{"formula": "Ga4Al4N5As3", "sg": "Cm", "case": "neutral Al vacancy (next to 2 N), 32-atom cell", "xc": "r2SCAN", "near-Fermi-level density of states (DOS, window half-width ≈ 0.4 eV) [states/eV per atom]": 0.156}
{"formula": "Ge3SiC", "sg": "C2/m", "case": "P substituting for C, 1 in 6", "xc": "PBEsol", "near-Fermi-level density of states (DOS, window half-width ≈ 0.4 eV) [states/eV per atom]": 0.108}
{"formula": "VSb₃Rh₁₂", "sg": "Im3̄m", "xc": "OFR2", "near-Fermi-level density of states (DOS, window half-width ≈ 0.4 eV) [states/eV per atom]": 0.677}
{"formula": "SrLaTi2O6", "sg": "Pmn21", "xc": "r²SCAN+SOC", "near-Fermi-level density of states (DOS, window half-width ≈ 0.4 eV) [states/eV per atom]": 0.295}
{"formula": "Y₄Ni₃Bi₈", "sg": "P4̄m2", "case": "neutral Ni self-interstitial, 30-atom simulation cell", "xc": "r²SCAN+rVV10", "near-Fermi-level density of states (DOS, window half-width ≈ 0.4 eV) [states/eV per atom]": 0.541}
{"formula": "Ti₅Al", "sg": "Cmmm", "xc": "r2SCAN", "near-Fermi-level density of states (DOS, window half-width ≈ 0.4 eV) [states/eV per atom]": 1.179, "Voigt–Reuss–Hill shear modulus [GPa]": 55.11, "Young's modulus E in the Hill approximation [GPa]": 142.8, "Voigt-Reuss-Hill Poisson ratio ν_VRH": 0.295, "vL (polycrystal) [km/s]": 6.585, "transverse elastic wave velocity in the polycrystal [km/s]": 3.549}
{"formula": "NiCuSn₂", "sg": "Pmma", "case": "Li substituting for Ni, 1 in every 8 substituted", "xc": "HSE06", "near-Fermi-level density of states (DOS, window half-width ≈ 0.4 eV) [states/eV per atom]": 0.355}
{"formula": "CaTl₃", "sg": "Pm3̄m", "case": "neutral B interstitial, 32-atom simulation cell", "xc": "HSE06", "near-Fermi-level density of states (DOS, window half-width ≈ 0.4 eV) [states/eV per atom]": 0.473}
{"formula": "SrPt₃Si₂", "sg": "P6/mmm", "case": "In substituting for Si, 1 in every 12 substituted", "xc": "HSE06", "near-Fermi-level density of states (DOS, window half-width ≈ 0.4 eV) [states/eV per atom]": 0.395}
{"formula": "LaY₂ScIn₄", "sg": "R3̄m", "case": "neutral Sc vacancy, 32-atom simulation cell", "xc": "r2SCAN", "near-Fermi-level density of states (DOS, window half-width ≈ 0.4 eV) [states/eV per atom]": 0.623}
{"formula": "Rh₂PtIn", "sg": "I4/mmm", "case": "neutral In vacancy, 32-atom simulation cell", "xc": "r2SCAN", "near-Fermi-level density of states (DOS, window half-width ≈ 0.4 eV) [states/eV per atom]": 1.091}
{"formula": "TaNbAgS₄", "case": "neutral Ta vacancy in a sheet, 28-atom simulation cell", "xc": "r2SCAN", "near-Fermi-level density of states (DOS, window half-width ≈ 0.4 eV) [states/eV per atom]": 0.416}
{"formula": "SrFe₂PAs", "sg": "I4mm", "case": "Ga substituting for As, 1 in every 5 substituted", "xc": "SCAN+rVV10", "near-Fermi-level density of states (DOS, window half-width ≈ 0.4 eV) [states/eV per atom]": 0.645}
{"formula": "rock-salt InAs", "sg": "Fm-3m", "xc": "PBEsol", "near-Fermi-level density of states (DOS, window half-width ≈ 0.4 eV) [states/eV per atom]": 0.523}
{"formula": "BaFe₂Ga₅", "sg": "C2/m", "xc": "r2SCAN", "near-Fermi-level density of states (DOS, window half-width ≈ 0.4 eV) [states/eV per atom]": 0.532, "spin polarization near the Fermi level [%]": -43.84, "largest on-site spin moment [μB]": 2.159}
{"formula": "RhPd₃", "sg": "Pm3̄m", "case": "neutral Rh antisite on the Pd site, 32-atom simulation cell", "xc": "r²SCAN+SOC", "near-Fermi-level density of states (DOS, window half-width ≈ 0.4 eV) [states/eV per atom]": 1.584}
{"formula": "HfZrGe2", "sg": "R-3m", "case": "neutral Zr-on-Hf antisite, 28-atom cell", "xc": "r2SCAN", "near-Fermi-level density of states (DOS, window half-width ≈ 0.4 eV) [states/eV per atom]": 0.223}
{"formula": "Y₃Zn₂Si₄", "sg": "C2/m", "case": "neutral Zn antisite on the Si site (next to 1 Si and 2 Zn), 27-atom simulation cell", "xc": "HSE06", "near-Fermi-level density of states (DOS, window half-width ≈ 0.4 eV) [states/eV per atom]": 0.293}
{"formula": "MnIr₄", "sg": "I4/m", "xc": "r²SCAN+SOC", "remark": "not the ground state", "near-Fermi-level density of states (DOS, window half-width ≈ 0.4 eV) [states/eV per atom]": 0.815, "largest on-site spin moment [μB]": 3.571, "maximum absolute local orbital moment [μB]": 0.083}
{"formula": "NbCrC₂", "sg": "P4/mmm", "xc": "r2SCAN", "near-Fermi-level density of states (DOS, window half-width ≈ 0.4 eV) [states/eV per atom]": 0.283, "spin polarization near the Fermi level [%]": 33.98, "largest on-site spin moment [μB]": 2.350}
{"formula": "Ir₇In", "sg": "Fm3̄m", "case": "neutral Ir vacancy (next to 2 In and 10 Ir), 32-atom simulation cell", "xc": "HISS", "near-Fermi-level density of states (DOS, window half-width ≈ 0.4 eV) [states/eV per atom]": 0.477}
{"formula": "MgIrNiGa", "sg": "F-43m", "xc": "BLYP", "near-Fermi-level density of states (DOS, window half-width ≈ 0.4 eV) [states/eV per atom]": 0.395}
{"formula": "Sn₃Ge₂Si₇", "sg": "Cm", "case": "Al substituting for Sn (next to 3 Si and 1 Sn), with 11.1% aluminum", "xc": "r2SCAN", "near-Fermi-level density of states (DOS, window half-width ≈ 0.4 eV) [states/eV per atom]": 0.059}
{"formula": "Hf₈C₄N", "sg": "R3̄m", "case": "O substituting for C (site 1 of 2), 1 in every 8 substituted", "xc": "AM05", "near-Fermi-level density of states (DOS, window half-width ≈ 0.4 eV) [states/eV per atom]": 0.358}